First-principles data

## clean (111) surface of iridium, surface Ir atom (bonded to 9 Ir, and to Hf of the adsorbate; level with the adsorbate-free surface's top heavy atom) beside intact adsorbed HfCl4, coverage 0.98 per nm²
RPBE ΔSCF on r2SCAN+rVV10 geometries results
remark: its lab check passed, but had no case like this
core-level Ir 4f7/2 binding energy (from the Fermi level, calibrated to one measured line): 60.41 eV
core-level Ir 4f7/2 binding-energy shift (relative to the substrate's own line): -0.40 eV